## hexagonal lanthanum oxide in P-3m1, F–Zr defect pair (FO–ZrLa), q = 0, O site (6 × La, 2.73 Å)
r²SCAN results
Bader charge of O (one atom 4.3 Å from the defect's centre): -1.37 e
Bader charge of La (one atom 5.1 Å from the defect's centre): 2.08 e